[transition-state theory on RPBE with r2SCAN+rVV10's prefactor] isolated W adatom on strained Ru(0001) (in-plane εxx = εyy = −1.5%) (remark: not checked against measurements): jump rate per path along the easiest diffusion direction at 25 °C = 120 s⁻¹, jump rate per path along the easiest diffusion direction at 100 °C = 14000 s⁻¹, jump rate per path along the easiest diffusion direction at 250 °C = 3.3e+06 s⁻¹, jump rate per path along the easiest diffusion direction at 400 °C = 6.7e+07 s⁻¹
[transition-state theory on r2SCAN+rVV10 with PBEsol's prefactor] single Ru adatom on a single pseudomorphic layer of Ni on Cu(100) (remark: not checked against measurements; the adatom is metastable, as it's lower once it enters or rearranges the surface; the added element's arrangement is assumed): jump rate per path along the easiest diffusion direction at 25 °C = 6.6e-05 s⁻¹, jump rate per path along the easiest diffusion direction at 100 °C = 0.15 s⁻¹, jump rate per path along the easiest diffusion direction at 250 °C = 1100 s⁻¹, jump rate per path along the easiest diffusion direction at 400 °C = 140000 s⁻¹